Calculated properties

crystal & system & method & remark & total spin moment in charge state +1 [Bohr magnetons] & shortest Si-Si distance across the vacancy in charge state +1 [Å] & Hirshfeld spin on the main spin-bearing atom, Si, q = +1 [Bohr magnetons] \\
\hline
C vacancy near the interface of a SiO$_{2}$ layer on 4H-SiC(11$\bar{2}$0) & 5.3 Å into the 4H-SiC from interface 1, at a site bonded to 4 Si & HSE06 & one site in one model & 1 & 3.00 & 0.16 \\